First-principles data

| Compound | System | Functional | Remark | Result |
|---|---|---|---|---|
| NH₂/NH-terminated β-Si₃N₄(0001) (6.0 and 6.0 nm⁻², respectively) | reaction N-H* + SiH3(NMe2) → N-SiH3* + HNMe2 (first ligand exchange), in-plane supercell area of 1.50 nm² | r²SCAN+rVV10 | not checked against measurements | pre-reaction adsorption energy (negative = energetically favorable) -0.39 eV; ΔE from infinitely separated reactants to infinitely separated products -0.32 eV; reaction energy from isolated reactants to adsorbed products (before desorption) -0.61 eV; E_des of the gas-phase product 0.29 eV |
| silicon (100)-(2×1) with a single hydrogen on each dimer atom | etch step (*Si)2(*SiH)SiH + H2O(g) → (*Si)2(*SiH)Si(OH) + H2(g) (H2O replacing H), surface area of 1.18 nm² per cell | ωB97M-V//r²SCAN+rVV10 with a CCSD(T) cluster correction | not checked against measurements | adsorption energy of the reactant in the initial state, negative when bound -0.25 eV; ΔEr from isolated reactants to desorbed products -0.52 eV; reaction energy from the separated reactants to the adsorbed products, before desorption -0.61 eV; desorption energy of the volatile product 0.09 eV |
| 4H-SiC(0001̄) with single-bilayer steps and hydrogen passivation everywhere but the reaction site | reaction AlCl3(g) → AlCl2* + Cl* (dissociative adsorption) at two neighbouring atoms of a step's edge (bare Si and bare Si), A = 2.62 nm² per surface cell | rev-vdW-DF2//r²SCAN+rVV10 | not checked against measurements; a structure isn't fully relaxed; its electronic state is in doubt | ΔE_ads before reaction (negative if bound) -3.27 eV |
| AlN(10-10), with one NH2 on each top Al and one H on each top N | reaction N-AlCl2* + H → N-AlCl* + HCl (ligand's removal by a hydrogen atom; following N-H* + AlCl3 → N-AlCl2* + HCl; the grafted Al is bonded to one N and two NH2 of the surface), 0.93 nm² cell | rev-vdW-DF2//r²SCAN+rVV10 | not checked against measurements | ΔE_ads before reaction (negative if bound) -0.14 eV; reaction energy after desorption of the gaseous product, relative to the separated reactants 0.59 eV; reaction energy from separated reactants to adsorbed products, before desorption 0.42 eV; desorption energy of the gas-phase product 0.18 eV |
| chlorine-covered silicon (001)-2×1 surface with a single subsurface germanium atom immediately under the reacting site | reaction SiCl2(g) + Cl* → SiCl3* (insertion in a surface bond) at a surface Si atom, A = 2.36 nm² per surface cell | rev-vdW-DF2//r²SCAN+rVV10 | not checked against measurements | ΔE_ads before reaction (negative if bound) -0.25 eV; E(product) − E(separated reactants) -1.32 eV |
| clean Ge(001)-(2×1) | reaction Ge2H6(g) → Ge2H5* + H* (dissociative adsorption) at the two atoms of one dimer (bare Ge and bare Ge), A = 2.56 nm² per surface cell | rev-vdW-DF2//r²SCAN+rVV10 | not checked against measurements | ΔE_ads before reaction (negative if bound) -0.51 eV; E(product) − E(separated reactants) -1.59 eV |
| uncovered monoclinic ZrO₂ (1̄11) | etch step CF4(g) → CF3 (on 1 O) + F (on 1 Zr) (CF4 breaking its C-F bond), surface area of 1.33 nm² per cell | RPBE//r²SCAN+rVV10 | not checked against measurements | adsorption energy of the reactant in the initial state, negative when bound 0.25 eV; energy of the product relative to the separated reactants -1.08 eV |
| bare anatase TiO₂(101) surface | etch step *TiCl + HCl(g) → *TiCl-Cl + H (on 1 O) (HCl splitting its H-Cl bond; once the site has reacted with 1 HCl), surface area of 1.16 nm² per cell | HSE06-D3(BJ)//r²SCAN+rVV10 | not checked against measurements | adsorption energy of the reactant in the initial state, negative when bound -0.73 eV |
| hydroxylated α-quartz SiO₂(0001) (9.7 geminal silanols/nm²) | etch step (*O)2SiF2 + CHF3(g) → (*O)SiF3 + *OCHF2 (CHF3 breaking the Si-O back bond), simulation cell of 1.44 nm² | rev-vdW-DF2//r²SCAN+rVV10 | not checked against measurements | energy of adsorption before reaction (negative = favourable) -0.30 eV; energy change on forming the product from the separated reactants 1.62 eV; net energy change from non-interacting reactants to product at the preferred site among those tested 0.96 eV |
| fluorinated m-HfO₂(1̄11) with 18.3 F/nm² | ligand transfer F* + AlCl3 → Cl* + AlFCl2, which hands Cl to a top Hf atom (originally bonded to 5 F and 3 O), surface area of 1.31 nm² per cell | r²SCAN+rVV10 | not checked against measurements; the starting site has a lower form; the surface is metastable, as it has a lower form | adsorption energy of the reactant in the initial state, negative when bound -1.42 eV |
| hydroxylated α-Al2O3(0001), with 5.1 terminal OH and 5.1 bridging OH per nm² | reaction O-H* + HfCl4 → O-HfCl3* + HCl (first ligand exchange), in-plane supercell area of 1.37 nm² | r²SCAN+rVV10 | not checked against measurements; includes a rearrangement of the surface; other bonds change too | pre-reaction adsorption energy (negative = energetically favorable) -2.11 eV |
| clean β2(2×4)-reconstructed GaAs(001) | reaction H2S(g) → SH* + H* (dissociative adsorption; SH goes to the Ga atom and H to the As atom) at a threefold atom at the trench's edge and the dimer atom that it bears (bare Ga and bare As), A = 2.55 nm² per surface cell | rev-vdW-DF2//r²SCAN+rVV10 | not checked against measurements | ΔE_ads before reaction (negative if bound) -0.66 eV; E(product) − E(separated reactants) -0.85 eV |